DFT results

Rb3Na2Br5 (I4/mmm)
functional: SevenNet-l3i5 (machine-learned potential)
cell volume per atom: 37.8 A^3/atom

orthorhombic Fe<sub>2</sub>In (Cmmm, No. 65), on the lattice of Fe2Al
functional: PBE
net magnetic moment μ: 0.00 μB per atom

BiSbSe2Te, sheet, +2% biaxial strain in its plane
functional: PBEsol
VBM depth below vacuum: 5.72 eV

ZnSnO3 (P2/c), -1% biaxial strain in the (001) plane
functional: PBE
strain energy: 1.781 meV per atom
mean in-plane normal stress in the tension-positive convention: -2.501 GPa

MnFe2Co3Ni6 (Pmm2)
functional: PET-OMat-S (machine-learned potential)
remark: without LO-TO splitting
highest optical phonon frequency at Γ: 279 cm-1

CsCl-type CsAu (Pm-3m), -2% uniaxial strain along [110]
functional: B3LYP
calculated band gap E<sub>g</sub>: 1.92 eV
expt.: unstrained CsAu (CsCl type, Pm-3m): optical gap 2.6 eV (298 K)

trigonal BP<sub>2</sub>Sb (P3m1, No. 156)
functional: PET-MAD-S 1.6 (machine-learned potential)
cell volume per atom: 18.4 A^3/atom

tetragonal HfO<sub>6</sub>Pb<sub>2</sub>Sn (P4/m, No. 83), -0.75% biaxial strain in the (001) plane
functional: PBEsol
out-of-plane strain ε<sub>⊥</sub> for the (001) orientation: 0.553 %